Computed values

PBEsol+D3(BJ) run on CaBaOS (P6_3mc) finished: formation energy = -2.6 eV per atom
DFT-r2SCAN run on ordered Ta0.75Nb0.25W (Pmm2) finished: formation energy = 0.1 eV per atom